Computed values

InGaZnO₄ (amorphous, quench rate = 270 K/ps), O atom (of those within 4 Å) whose 1s level changes most at interstitial H (charge -1) by LAK on r2SCAN geometries (remark: such values missed their lab check; a learned potential made the glass; some sites aren't minima in HSE06; some sites include a lasting rearrangement of the glass; most sites probably have a lower form) -> average magnitude of C_Q = e²qQ/h for ¹⁷O over the 3 sites with a bonding environment of 1 In and 2 Ga 5.09 MHz, size of the quadrupole coupling C_Q of ¹⁷O (mean over the 4 sites where it's bonded to 1 In, 1 Ga and 1 Zn) 5.29 MHz, size of the quadrupole coupling C_Q of ¹⁷O (mean over the 4 sites where it's bonded to 1 In, 1 Ga and 2 Zn) 2.56 MHz